Calculated properties

CoCuAl₂ intermetallic (space group Cmmm), (010) slab, t_film = 14.0 Å
functional: DFT (r2SCAN)
remark: doubtful: it includes the strain energy of another functional's geometry
E_surf: 2.09 J/m^2

CrB-type ZrNi(001), t_film = 4.1 Å
functional: DFT-PBE
E_surf: 1.78 J/m^2